Calculated properties

[PBE0-D3(BJ)/SMD//B3LYP-D4] aqueous oxidation of the Ge-H bond of Ge(GeH₃)₃-H (a germanium cluster model) by H₂O₂ with NH₃, 3 extra explicit H2O, preassociated etchant at 1 mol/L, concerted oxidation (remark: this method missed its lab check; the change with temperature is unreliable; ωB97M-V's barriers for Ge and SiGe are far above those from measured etch rates): log10 of the reaction rate per bond in 1/s from the Eyring equation at 80 °C with the preassociated etchant complex at 1 M = -6.4
[r²SCAN-D4/SMD//B3LYP-D4] cleavage by aqueous HF of the Mo–N bond in a MoO₂(OH)-NHMoO₂OH cluster modeling the oxidized surface of molybdenum nitride, 3 extra explicit H2O, [etchant] = 1 M, incoming ligand coordinates to the metal first (remark: this method missed its lab check; the change with temperature is unreliable; the metal has fewer neighbors than in many solids, so may react far more easily than its film; the metal may hold too few waters; ωB97M-V's barriers on metals are below measured ones; forms with a further bridge, which can be much lower, were left out): log10 of the reaction rate per bond in 1/s from the Eyring equation at 80 °C with 1 M etchant = 11.1
[LC-ωPBE-D3(BJ)/SMD//B3LYP-D4] aqueous-phase scission of the Si-N linkage of the cluster Si(NH₂)(OH)₂-NH₂ (model for Si3N4) by HO₂⁻, keeping the anion's O-O bond unbroken, associative pathway, 3 additional explicit waters, etchant concentration 1 mol/L (remark: this method missed its lab check; the change with temperature is unreliable; ωB97M-V's Si-N barriers are far below those from measured etch rates): log10 of the reaction rate per bond in 1/s from the Eyring equation at 80 °C with 1 M etchant = 6.1
[LC-ωPBE-D3(BJ)/SMD//B3LYP-D4] aqueous ClO⁻ oxidation of Si–H in Si(OSiH₃)(SiH₃)₂-H, a native-oxide-on-silicon cluster model, 1 M etchant, +3 explicit H2O, multi-step oxidation (remark: this method missed its lab check; the change with temperature is unreliable; only the oxidant's O transfer was searched, and its Cl transfer may be much faster): log10 of the reaction rate per bond in 1/s from the Eyring equation at 80 °C with 1 M etchant = -1.3